Calculated properties

pristine β-Si3N4(0001), surface Si atom (bonded to 3 N, and to N of the adsorbate; 0.2 Å below the adsorbate-free surface's top heavy atom; Si-N 1.72 to 1.77 Å, Si-adsorbate N 1.84 Å) beside intact adsorbed Sn(NMe2)4, areal coverage of 0.67 per square nanometer
functional: r2SCAN on r2SCAN+rVV10 geometries
remark: the surface is metastable, as it has a lower form
Si Bader charge (ground state): 3.05 e
final-state Bader charge of Si, including the core-hole charge: 2.91 e

trimethylsilylated α-cristobalite SiO2(101) (2.4 OSiMe3/nm², 2.4 OH/nm²), surface Si atom (bonded to O and 2 C, and to O of the adsorbate; 1.4 Å below the adsorbate-free surface's top heavy atom) beside reacted SOCl2 (turned into CH3Cl2OS (with CH3 from the slab, on Si)), areal coverage of 0.61 per square nanometer
functional: r2SCAN on r2SCAN+rVV10 geometries
remark: one of several forms of this termination; other products may be lower
Si Bader charge (ground state): 3.00 e
final-state Bader charge of Si, including the core-hole charge: 2.54 e

Si0.5Ge0.5(100) slab with one Si-bound OH and one Ge-bound H per dimer, alternating between the two sides of the row, surface Si atom (bonded to O and Si, and to 2 O of the adsorbate; 1.1 Å below the adsorbate-free surface's top heavy atom) beside reacted RuO4 (split into O2Ru (on Ge and Si), O (on Si) and O (on Ge and Si)), areal coverage of 0.82 per square nanometer
functional: r2SCAN on r2SCAN+rVV10 geometries
remark: one random arrangement of the alloy; other products may be lower
Si Bader charge (ground state): 2.17 e
final-state Bader charge of Si, including the core-hole charge: 2.02 e

4H-silicon carbide, B on the Si site complexed with vanadium on the Si site, 4H, Q = 0, Si–C bonds of 1.89–1.90 Å (4 bonds) at one Si site and 1.88–1.89 Å (4 bonds) at the other
functional: r2SCAN meta-GGA
Bader charge of one Si atom 3.8 Å from the defect center: 2.72 e
2-atom average of the Si net atomic charge (Bader) at 4.0 Å from the defect center: 2.71 e
2-atom average of the Si net atomic charge (Bader) at 4.1 Å from the defect center: 2.73 e
2-atom average of the Si net atomic charge (Bader) at 4.3 Å from the defect center: 2.72 e
Bader charge of one Si atom 4.7 Å from the defect center: 2.72 e